Calculated properties

- LiVSi2O6(110) surface [C2/c, No. 15], 12.5 Å slab: r2SCAN+D3(BJ) electron affinity (EA) 4.50 eV
- WMo4Si3(101) surface [I4/mcm, No. 140], 4.4 Å slab: PBEsol surface formation energy 2.49 J/m²
- NaLi2BiBr6 [R3, No. 146], neutral V_{Na} defect, 40-atom cell, chemical potentials of the pure elements: MACE-MPA-0 (machine-learned potential) defect formation energy 2.91 eV
- Ba8Au2P [C2/m, No. 12]: PBEsol cell length a 13.93 angstrom, b 9.927 angstrom, length of lattice vector c 7.807 angstrom, crystal density 4.931 g/cm3, average nearest-neighbour interatomic distance 3.141 angstrom, interaxial angle β in the conventional cell 108.0 °
- PdNi3GeSi [P3m1, No. 156]: PBEsol DOS near E_F (about ±0.4 eV) 0.509 states/eV per atom
- YZnPS, neutral Zn vacancy in a sheet, 32-atom cell: HSE06 (remark: doubtful) work function Φ 7.06 eV
- ZrSnS4 [C2/m, No. 12], two-dimensional crystal, layer number N = 1: TASK valence band maximum below the vacuum level 7.14 eV
- In2SiS2Se [P-1, No. 2], two-dimensional crystal, layer number N = 1: rVV10 valence band maximum below the vacuum level 5.16 eV